DFT results

| Formula | Symmetry | Functional | Remark | Energy of formation [eV per atom] |
|---|---|---|---|---|
| ordered Ga0.75Al0.25Sb | Amm2, no. 38 | r2SCAN-L | - | -0.23 |
| ordered KCl0.2I0.8 | Immm, no. 71 | rev-vdW-DF2 | - | -1.82 |
| Hf2Zr3TiN6 | P-62m, no. 189 | LDA | - | -2.12 |
| HfGeN2O | I4mm, no. 107 | SCAN | doubtful: it includes the strain energy of another functional's geometry | -1.34 |
| half-Heusler HfRhAs | F-43m, no. 216 | r2SCAN | - | -1.08 |
| MgCdHg2Te4 | P3m1 | WC | doubtful: it includes the strain energy of another functional's geometry | -0.37 |
| TiPt5 | Cmmm | vdW-DF-C09 | doubtful: it includes the strain energy of another functional's geometry | -0.64 |
| Al5As3Se3 | Pmm2 | rSCAN | doubtful: it includes the strain energy of another functional's geometry | -0.81 |
| MgHfAg2 | Fm-3m, no. 225 | r2SCAN | - | -0.07 |
| K2HgF5 | P4/mmm, no. 123 | r2SCAN | - | -2.09 |
| ordered In1.5Ga0.5O3 | R3, no. 146 | r2SCAN+D3(BJ)-ATM | - | -1.90 |
| NaAgS | F-43m | mBEEF | - | -0.68 |
| SrGeBr6 | Fm-3m | HSE06 | - | -1.04 |
| Sr2GeTe2F2 | P-4m2 | PET-MAD-S 1.6 (machine-learned potential) | - | -2.33 |
| CaWF6 | P312, no. 149 | PBEsol | - | -2.84 |
| Heusler TaRu2Al | Fm-3m | HSE06 | doubtful: it includes the strain energy of another functional's geometry | -1.02 |
| Sc3Rh2Ag | P4/mmm, no. 123 | r2SCAN+rVV10 | - | -0.81 |
| GaAl4N2P3 | I-4m2, no. 119 | r2SCAN | - | -0.77 |
| TaAu | Pmma, no. 51 | vdW-DF3-opt1 | doubtful: it includes the strain energy of another functional's geometry | -0.04 |
| PdAlO2 | R-3m, no. 166 | PBEsol | - | -2.06 |
| BaPdBiO6 | P312, no. 149 | r2SCAN | - | -1.18 |
| MgLaNi2Bi2 | P-3m1 | PBEsol | - | -0.40 |
| InScAu2Si2 | P-6m2 | PET-OMAD-S (machine-learned potential) | - | -0.46 |
| Ge2TeSe4S2 | C2, no. 5 | r2SCAN | doubtful: it includes the strain energy of another functional's geometry | -0.11 |
| ScCuS2 | P-421m | HSE06 | - | -1.49 |
| HfAg2 | P6/mmm, no. 191 | HSE06 | doubtful: it includes the strain energy of another functional's geometry | 0.07 |
| KSnAs | P3m1, no. 156 | PBEsol | - | -0.38 |
| K2Ca2I5Br | P1, no. 1 | r2SCAN+rVV10 | - | -2.06 |
| CuAgIn4 | P4/mmm, no. 123 | r2SCAN | - | -0.06 |
| Sr3Ga2S6 | I4/mmm, no. 139 | PBEsol | - | -1.41 |
| Sc6Se3TeO2 | C2/m, no. 12 | PBEsol | - | -1.81 |
| In4NSb2As | Cm | optB88-vdW | doubtful: it includes the strain energy of another functional's geometry | 0.04 |